DFT results

## PbTaSbO6 in P312
HSE06 hybrid DFT results
calculated band gap: 3.1 eV

## tetragonal CdZnGe2P4 in I-4
HSE06 hybrid DFT results
calculated least direct gap: 1.91 eV
calculated band gap with spin-orbit coupling: 1.83 eV

## trigonal Li2ThI6 (lithium thorium iodide) in P-31m
r2SCAN+rVV10 results
net moment: 0.0 μB/atom

## cubic gadolinium vanadate (GdVO4) in Ia-3d
r2SCAN meta-GGA results
shear modulus: 45 GPa
Young's modulus: 116 GPa

## Ba2La2Cu13 in R-3m
r2SCAN meta-GGA results
energy of formation: -0.1 eV/atom

## Cu2HgGeTe2Se2 in C2, interstitial H
r2SCAN+rVV10, against HSE06's band edges results
formation energy of interstitial H⁺ at the valence-band top: 1.29 eV

## cubic MgIr2O4 (magnesium iridium oxide) in Fd-3m
r2SCAN meta-GGA results
shear modulus: 46 GPa
Young's modulus: 128 GPa

## monoclinic Lu6Ge4O17 in P2/c
HSE06 hybrid DFT results
calculated least direct gap: 5.38 eV
calculated band gap with spin-orbit coupling: 5.36 eV
density: 7.24 g/cm³
energy above competing phases: -8 meV/atom

## monoclinic Sr2Sc2O5 (strontium scandium oxide) in C2/m
an estimate of Ce³⁺'s light (r2SCAN+U ΔSCF and a learned potential's force constants, scaled to measurement) results
estimated energy of Ce³⁺'s 5d-4f emission: 2.37 eV

## Tm11Sb2Te20 in P2/m
r2SCAN+rVV10 results
volume: 33 Å³/atom

## Li2GdSiN3 in C2/m
r2SCAN+rVV10 results
volume: 12 Å³/atom

## hexagonal Cs2B3C15 in P6_3/mmc
r2SCAN meta-GGA results
volume: 15 Å³/atom

## cubic intermetallic Y6Cu23 in Fm-3m, interstitial H atom (H_i)
r2SCAN meta-GGA results
binding energy of one added H atom: 0.87 eV
volume that one added H atom takes up: -2.1 Å³
change of the cell's net moment with one H atom added: 0.00 μB

## rhombohedral B5Se2S3 in R-3m
HSE06 hybrid DFT results
calculated band gap: 2.6 eV

## monoclinic tungsten dioxide in P2_1/c
r2SCAN+U results
remark: the magnetic order is undecided
largest atomic moment: 0.70 μB
magnetisation: 0.00 T

## orthorhombic MnTi2O4 (manganese titanium oxide) in Pnnm, (021)-oriented surface
RPBE results
adsorption energy of H by RPBE: 0.09 eV

## hexagonal Zr2CN in P6_3/mmc
r2SCAN meta-GGA results
calculated band gap: 0.0 eV

## hexagonal intermetallic TiSn2 in P6_222
HSE06 hybrid DFT results
energy of formation: -0.2 eV/atom

## cubic BiInTe2 (bismuth indium telluride) in Fd-3m
r2SCAN+rVV10 results
net moment: 0.0 μB/atom

## tetragonal intermetallic Ta2Co3IrGa2 in P-4m2
r2SCAN meta-GGA results
volume: 14 Å³/atom

## MgInO2 in R-3m
r2SCAN+U results
density: 5.29 g/cm³
energy above competing phases: 480 meV/atom
states at Fermi level: 0.15 per eV per atom

## monoclinic magnesium dimolybdate (MgMo2O7) in P2_1/c
r2SCAN meta-GGA results
density: 3.44 g/cm³
energy above competing phases: 6 meV/atom
cohesive energy: 5.60 eV/atom

## alpha-nickel molybdate in C2/m
r2SCAN+U+rVV10 results
shear modulus: 53 GPa
Young's modulus: 141 GPa

## monoclinic RbYP4O12 in P2_1/c
r2SCAN meta-GGA results
shear modulus: 37 GPa
Young's modulus: 94 GPa